Computed values

- Ni4 Pt1 (space group I4/m, No. 87), -4.5% uniaxial strain along [110], other dimensions held: N12 magnetic moment 0.53 μB per atom
- Sc2Ni2GeSi (space group P-6m2): PBEsol wavenumber of the lowest-lying optical phonon at the Brillouin zone centre (negative if imaginary) -82.77 1/cm
- Al1 C1 Li1 (space group F-43m, No. 216): PBEsol+D3(BJ) effective mass of electrons 0.26 mₑ
- Sb2 Sc3 (space group R-3m, No. 166): r2SCAN-L formation enthalpy -0.71 eV atom⁻¹